{"formula": "methylated silica glass (SiCOH) with three Si atoms for every two methyl groups (simulation cell Si₂₇C₁₈O₄₅H₅₄)", "case": "reaction Si-CH3 + HCl → Si-Cl + CH4 of one molecule with one Si-CH3 bond, a single typical 1.84 Å bond between the attacked Si (bound to 3 O, 1 C) and the leaving C (bound to 3 H, 1 Si, angles to the bond 107°, 112°, 113°)", "xc": "r²SCAN+rVV10", "remark": "not checked against measurements; the glass is a bond-switching model", "energy of the molecular precursor state relative to the gas-phase molecule plus the empty glass [eV]": -0.01}
{"formula": "phosphosilicate glass with one P to eight Si (modelled as Si32P4O74)", "case": "reaction Si-O + HCl → Si-Cl + H-O of one molecule with one Si-O bond, at one 1.63 Å bond picked for a low product, with the attacked Si bonded to 4 O, and the leaving O to 2 Si at an angle of 137° to the bond", "xc": "rev-vdW-DF2 on r²SCAN+rVV10 geometries", "remark": "not checked against measurements; the glass is a bond-switching model; the starting state may be no true minimum", "energy of the molecular precursor state relative to the gas-phase molecule plus the empty glass [eV]": -0.39}
{"formula": "amorphous Si₄₀C₄₄H₆₀ (SiC:H, [H] = 42 at.%)", "case": "reaction Si-Si + H2O → Si-OH + H-Si of one molecule with one Si-Si bond, at one 2.49 Å bond picked for a low product, with the attacked Si bonded to 1 H, 2 C and 1 Si, and the leaving Si to 3 C and 1 Si at angles of 98°, 107° and 135° to the bond", "xc": "PBE0-D3(BJ) on r²SCAN+rVV10 geometries", "remark": "not checked against measurements; the glass is a bond-switching model", "energy of the molecular precursor state relative to the gas-phase molecule plus the empty glass [eV]": -0.21}
{"formula": "hydrogenated amorphous silicon carbonitride (SiCN:H) with 39% H (modelled as Si36N22C28H54)", "case": "reaction Si-H + HBr → Si-Br + H2 of one molecule with one Si-H bond, at one 1.5 Å bond picked for a low transition state, with the attacked Si bonded to 1 H, 1 N and 2 C, and the leaving H to 1 Si", "xc": "r²SCAN+rVV10", "remark": "not checked against measurements; the glass is a bond-switching model", "energy of the molecular precursor state relative to the gas-phase molecule plus the empty glass [eV]": -0.37}
{"formula": "SiO₂ in non-crystalline form", "case": "reaction Si-O + HCl → Si-Cl + H-O of one molecule with one Si-O bond, local geometry of one site selected for a low transition state: Si–O 1.63 Å, Si–O–Si 122°, 4 O nearest neighbours at the attacked Si, 2 Si at the leaving O", "xc": "PBE0-D3(BJ) on r²SCAN+rVV10 geometries", "remark": "not checked against measurements; a learned potential made the glass", "energy of the molecular precursor state relative to the gas-phase molecule plus the empty glass [eV]": -0.46}
{"formula": "BPSG oxide with atomic ratios B/Si = 3/14 and P/Si = 2/14 (simulation cell Si₂₈B₆P₄O₇₅)", "case": "reaction B-O + HCl → B-Cl + H-O of one molecule with one B-O bond, at a representative 1.38 Å B–O bond, attacked B coordinated by 3 O, leaving O by 1 B and 1 P, B–O–P angle 142°", "xc": "PBE0-D3(BJ) on r²SCAN+rVV10 geometries", "remark": "not checked against measurements; the glass is a bond-switching model", "energy of the molecular precursor state relative to the gas-phase molecule plus the empty glass [eV]": -0.15}
{"formula": "Si₃₂C₁₆O₄₈H₃₂ supercell representing OSG (SiCOH) with one CH₂ bridge per three oxygen bridges", "case": "reaction Si-O + HF → Si-F + H-O of one molecule with one Si-O bond, for one representative 1.63 Å Si–O bond, attacked Si coordinated by 4 O, leaving O by 2 Si, Si–O–Si angle 128°", "xc": "rev-vdW-DF2 on r²SCAN+rVV10 geometries", "remark": "not checked against measurements; the glass is a bond-switching model", "energy of the molecular precursor state relative to the gas-phase molecule plus the empty glass [eV]": -0.35}
{"formula": "carbon-doped oxide (SiCOH) with one CH3 for every three Si (amorphous Si₃₀C₁₀O₅₅H₃₀ model)", "case": "reaction Si-CH3 + HCl → Si-Cl + CH4 of one molecule with one Si-CH3 bond, one bond chosen for a low TS, 1.84 Å long, coordination 3 O + 1 C at the attacked Si and 3 H + 1 Si at the leaving C, angles to the bond at that C 111°, 111°, 111°", "xc": "rev-vdW-DF2 on r²SCAN+rVV10 geometries", "remark": "not checked against measurements; the glass is a bond-switching model", "energy of the molecular precursor state relative to the gas-phase molecule plus the empty glass [eV]": -0.42}
{"formula": "amorphous Si2N2O", "case": "reaction Si-N + H2 → Si-H + H-N of one molecule with one Si-N bond, at one 1.69 Å bond picked as typical, with the attacked Si bonded to 1 O and 3 N, and the leaving N to 3 Si at angles of 90° and 156° to the bond", "xc": "r²SCAN on r²SCAN+rVV10 geometries", "remark": "not checked against measurements; a learned potential made the glass", "energy of the molecular precursor state relative to the gas-phase molecule plus the empty glass [eV]": 0.43}
{"formula": "SrTiO₃ in non-crystalline form", "case": "reaction Ti-O + H2O → Ti-OH + H-O of one molecule with one Ti-O bond, one representative bond, r = 1.78 Å, attacked atom Ti (neighbors O ×4), leaving atom O (neighbors Ti ×1, Sr ×3, angles to the bond 99°/108°/133°)", "xc": "r²SCAN on r²SCAN+rVV10 geometries", "remark": "not checked against measurements; a learned potential made the glass; other bonds change too; the search is unsure in glasses with a metal", "energy of the molecular precursor state relative to the gas-phase molecule plus the empty glass [eV]": -0.49}
{"formula": "fluorosilicate glass (SiOF) with 7% F (modelled as Si36F8O68)", "case": "reaction Si-F + H2 → Si-H + HF of one molecule with one Si-F bond, at one 1.59 Å bond picked for a low transition state, with the attacked Si bonded to F at 1.59, O at 1.61, O at 1.61 and O at 1.61 Å, and the leaving F to 1 Si", "xc": "r²SCAN on r²SCAN+rVV10 geometries", "remark": "not checked against measurements; the glass is a bond-switching model", "energy of the molecular precursor state relative to the gas-phase molecule plus the empty glass [eV]": -0.02}
{"formula": "amorphous SiBCN with 8% H (modelled as Si28B24N54C8H10)", "case": "reaction B-C + H2 → B-H + H-C of one molecule with one B-C bond, at one 1.55 Å bond picked as typical, with the attacked B bonded to 2 N and 1 C, and the leaving C to 2 B and 2 Si at angles of 99°, 111° and 118° to the bond", "xc": "PBE0-D3(BJ) on r²SCAN+rVV10 geometries", "remark": "not checked against measurements; the glass is a bond-switching model; this glass's gap and easiest reactions may be those of defects", "energy of the molecular precursor state relative to the gas-phase molecule plus the empty glass [eV]": -0.16}